tetragonal SrHfO3 (I4/mcm), (001) surface, ending in SrO over HfO2, from the bulk band edges by HSE06 → ionisation energy 5.09 eV